Calculated properties

When vacancy-mediated migration of tantalum in Ni2Al3 (#164) (on Al's site, paired with a vacancy of Al, rich limits set by the pure elements or spontaneous vacancies, ignoring other compounds) is calculated with PBEsol on r2SCAN geometries (remark: the same calculation in r2SCAN missed its lab check; diffusion in real samples may be far faster), the E_a for diffusion, equilibrium c_v, Ni-rich is 2.66 eV and the E_a for diffusion, equilibrium c_v, Al-rich is 3.69 eV.
We ran optB86b-vdW on r2SCAN geometries on vacancy-mediated migration of germanium in HfN (#225) (on Hf's site, paired with a vacancy of Hf, rich limits set by the pure elements or spontaneous vacancies, ignoring other compounds) (remark: the same calculation in r2SCAN missed its lab check; diffusion in real samples may be far faster) and found that its E_a for diffusion, equilibrium c_v, Hf-rich is 4.97 eV and its E_a for diffusion, equilibrium c_v, N-rich is 3.31 eV.
We ran optB86b-vdW on r2SCAN geometries on Ta migration by the vacancy mechanism in RhAl (Pm-3m) (on Al's site, paired with a vacancy of Al, rich limits set by the pure elements or spontaneous vacancies, ignoring other compounds) (remark: the same calculation in r2SCAN missed its lab check; may not be converged with the cell's size; diffusion in real samples may be far faster) and found that its E_a for diffusion, equilibrium c_v, Rh-rich is 3.05 eV and its E_a for diffusion, equilibrium c_v, Al-rich is 4.78 eV.
When Pt migration by the vacancy mechanism in TaN (P-6m2) (on N's site, paired with a vacancy of N, rich limits set by the pure elements or spontaneous vacancies, ignoring other compounds) is calculated with optB86b-vdW on r2SCAN geometries (remark: the same calculation in r2SCAN missed its lab check; an upper bound; diffusion in real samples may be far faster), the E_a for diffusion, equilibrium c_v, Ta-rich is 5.46 eV and the E_a for diffusion, equilibrium c_v, N-rich is 8.13 eV.